formula, theory, remark, adsorbate binding energy (negative = attractive) [eV], "formation energy E_f with respect to gaseous CH4, HF and H2 [eV]"
CH2CF2 adsorbed on Ir(100), RPBE//rev-vdW-DF2, the same calculation in rev-vdW-DF2 missed its lab check, -0.80, 3.23